Sn$_{2}$STe in No. 166, (11-20) facet, 8.5 Å film by WC → theoretical electronic band gap 0.64 eV
SnS2 in Fd-3m, neutral S vacancy, 24-atom cell, S-rich by RPBE (remark: doubtful: it includes the strain energy of another functional's geometry) → defect formation enthalpy ΔH$_{f}$ 1.14 eV